compound, symmetry, system, method, remark, result
3C-SiC, "F4̄3m, No. 216", "substitutional Co impurity at the Si site, total magnetization (μB): 3 for q = 0, 4 for q = -1, metastable minimum for q = 0", HSE06, the spin is unsure, ΔQ (0/-1) 0.78 amu^½ Å; maximum atomic displacement between charge states 0 and -1 0.06 angstrom
"NF₃/Si(110):H, with each top-layer Si bonded to a single H", -, "coverage 0.80 per nm², reacted: split into NHF2 (with H from the surface, unbound) and F (on Si), 1 F-N bond opened", ωB97M-V//r2SCAN+rVV10, not checked against measurements; other products may be lower, E_ads for reactive adsorption from the gas phase (negative if exothermic) -3.44 eV
rutile TiO2 with 1 Y for Ti and 1 Cl for O in 16 formula units, -, "lowest arrangement found, stress-free, space group Cm, the ideal rutile cell's axes a ≤ b, single domain at 0 K and fixed strain", LDA, "the same calculation in r2SCAN+rVV10 missed its lab check; the rutile cell can't hold a distortion that may lower it; a very soft mode makes the permittivity uncertain along one axis; the cell is polar, so this may be a frozen ferroelectric's response; its symmetry isn't settled; undoped rutile TiO2 comes out much too soft", lower bound on the mean static permittivity 120; lower bound on the static permittivity along a 120; lower bound on the static permittivity along b 120; c-axis static dielectric constant 135
substitutional Ru at the Co site of the coincident-site heterointerface between Si-terminated CoSi₂(111) and a two-layer graphene stack, -, "solute density one per 1.10 nm², 3:7 coincidence cell, 10.9° rotation, graphene strained by 0.1% and 0.1%", rev-vdW-DF2, "not checked against measurements; an idealized interface, with no sites tried inside the graphene", "segregation energy at the most stable site, relative to a substitutional site in bulk CoSi₂ (negative = favorable segregation) -0.41 eV"
wurtzite BeO, -, "B–H complex (B_Be–Hᵢ), global-minimum configuration found for each charge state", DD-r2SCAN, not checked against measurements, (2−/0) thermodynamic transition level above the valence band edge 9.00 eV; pressure coefficient of the (0/-2) charge transition level with respect to the valence band edge 36 meV/GPa; pressure derivative of the (0/-2) level depth below the conduction-band minimum 15 meV/GPa
reactant complex of the gas-phase oxidative addition Rh(EtCp) + H2O → RhH(EtCp)(OH), -, 2S+1 = 3, ωB97M-V//ωB97X-D3(BJ), not checked against measurements, "enthalpy minus the summed enthalpies of the isolated reactants, all at 298 K -54.8 kJ mol⁻¹"
O vacancy in amorphous In–Sn–Zn–O with a cation ratio In:Sn:Zn of 1:1:1, -, "Fermi level at the conduction band edge, relative to ½O₂", HSE06 (relaxed in HSE06), "a learned potential made the glass; not checked against measurements; some of its traps are shallow in r2SCAN, and may ionise in a larger cell", σ of the defect formation energy E^f over all sampled sites for q = 0 0.39 eV
Pd₂In, "Pnma, No. 62", -, HSE06, not checked against measurements, "(ρ₀λ)_a, constant mean free path 22.0 ×10⁻¹⁶ Ω m²; resistivity–mean free path product for transport along b, constant-λ approximation 11.3 ×10⁻¹⁶ Ω m²; ρλ along the c axis at constant λ 10.3 ×10⁻¹⁶ Ω m²; ρλ averaged over directions at constant λ 13.0 ×10⁻¹⁶ Ω m²"
(1̄11)-oriented monoclinic ZrO₂ after surface hydroxylation (4.5 × 10¹⁴ OH/cm² in bridging sites), -, "surface Zr atom (bonded to 6 O, and to F of the adsorbate; 1.5 Å below the adsorbate-free surface's top heavy atom; one of 2 alike) beside intact adsorbed WF6, θ = 0.75 nm⁻²", HSE06 ΔSCF on r2SCAN+rVV10 geometries, "its lab check passed, but had no case like this; a bond of the surface opens; less sure for a transition metal in a compound", Zr 3d5/2 binding energy shift relative to the substrate peak 0.23 eV
MgO, "Fm3̄m, No. 225", "substitutional Au impurity at the Mg site, charge +2, spin 1/2, about D4h symmetry, nucleus: Au with 6 O at 2.02 to 2.21 Å, part of the defect and with the most spin", DD-PBE0 on HSE06 geometries, "transition-metal guests' couplings missed their lab check; the orbital term is left out, and may be large", ¹⁹⁷Au isotropic hyperfine coupling constant -85.1 MHz; b(¹⁹⁷Au) (A_∥ = A_iso + 2b) 17.5 MHz
wurtzite GaN, "P6₃mc, No. 186", "Ca–F complex (Ca_Ga–F_N), charge 0, spin 1/2, about C1 symmetry, nucleus: N with 4 Ga at 1.93 to 1.96 Å, 1.96 Å from the atom with the most spin, the higher in isotropic coupling's size of 2 such", PBEsol on HSE06 geometries, this charge is never the stable one, ¹⁴N isotropic hyperfine coupling constant 38.0 MHz; ¹⁴N anisotropic hyperfine constant b (A∥ = a + 2b) 3.81 MHz; e²Qq/h (¹⁴N) 0.11 MHz; net unpaired spin inside the atomic Voronoi polyhedron 0.089 electrons
lone Zr atom on a substrate-free pristine 1T-PtSe₂ single layer, -, -, RPBE on r2SCAN+rVV10 geometries, "the same calculation in r2SCAN+rVV10 missed its lab check; at its deepest site the atom has taken the place of one Pt, which it pushed off", "E_ads at the most favorable site, referenced to the isolated atom, positive for binding 6.74 eV"